Computed values

Within r2SCAN, AsGa [F-43m] (under a constant hydrostatic pressure of 4 GPa, in tension along [100], other stresses relaxed, stress and strain counted from the hydrostatic state) is found to have a volume change (at 1% tensile strain) of 0.3 %, a volume change (at 2.5% tensile strain) of 0.9 %, a volume change (at 5% tensile strain) of 1.8 %, a volume change (at 7.5% tensile strain) of 2.8 %, a volume change (at 10% tensile strain) of 3.9 % and a volume change (at 12.5% tensile strain) of 5.2 %.
Si [Fd-3m] (in compression along [110], other stresses relaxed) was studied in r2SCAN, where its volume change (at 12% compressive strain) equals -7.6 %, its volume change (at 14% compressive strain) equals -8.9 %, its volume change (at 15% compressive strain) equals -9.3 % and its volume change (at 16% compressive strain) equals -9.7 %.